First-principles data

Formula	Case	Functional	Remark	Result
bare W(110)	reaction MoOF4 → MoOF3* + F* at a full inhibitor layer of acetylacetone (enol) (bound by Hacac → C5H7O2* + ½ H2; 2.7 per nm²), 1.48 nm² cell, gas at 10 Pa	transition-state theory on optB88-vdW//r2SCAN+rVV10	not checked against measurements; other bonds change too; with estimated vibrations	log10(k_rev/s⁻¹) at 400 °C 4.7
clean TiN(100) surface	reaction MoF6 → MoF5* + F* at a full inhibitor layer of aniline (bound by aniline → C6H6N* + ½ H2; 4.5 per nm²), at a gas pressure of 10 Pa, in a 1.78 nm² simulation cell	transition-state theory on rev-vdW-DF2//r2SCAN+rVV10	not checked against measurements; from a constrained structure, not a true saddle; the rate leaves out the wait in a deeper state, so may be far too fast; the top may be a constrained point on the way into the layer; with estimated vibrations	log10(k_rev/s⁻¹) at 400 °C -2.4; log10 of the reactive uptake coefficient at 400 °C -10.8
bare molybdenum(110)	reaction MoO2Cl2 → MoOCl2* + O* at a full inhibitor layer of trichloro(propyl)silane (bound by Si(nPr)Cl3 → SiC3H7* + 3 Cl*; 2.0 per nm²), at a gas pressure of 10 Pa, in a 1.54 nm² simulation cell	transition-state theory on r2SCAN+rVV10	not checked against measurements; the inhibitors move aside, over an unknown barrier; with estimated vibrations	log10(k_rev/s⁻¹) at 400 °C 11.4; base-10 logarithm of the per-site forward rate in s⁻¹ at 400 °C, assuming no reverse reaction 4.2
bare Ru(0001)	reaction C6H13S* + H2 → HexSH + H* at a full inhibitor layer of hexanethiol (bound by HexSH → C6H13S* + ½ H2; 5.7 per nm²), 1.57 nm² cell, gas at 10 Pa	transition-state theory on r2SCAN+rVV10	this method missed its lab check on layers' densities and losses; a higher saddle may lie on the way; a lower path may exist	log10(k_rev/s⁻¹) at 250 °C 12.3; log10 of the reactive uptake coefficient at 250 °C -17.0
amorphous HfO2 with 6.7 OH per 100 Å² of surface	reaction HfCl4 → HfCl3* + Cl* at a full inhibitor layer of HCOOH (bound by HCOOH + OH* → CHO2* + H2O; 6.7 per nm²), less one molecule per cell,, at a gas pressure of 10 Pa, in a 1.19 nm² simulation cell	transition-state theory on optB88-vdW//r2SCAN+rVV10	not checked against measurements; from a constrained structure, not a true saddle; one patch of a glass that a learned potential made; other bonds change too; with estimated vibrations	log10(k_rev/s⁻¹) at 250 °C -1.0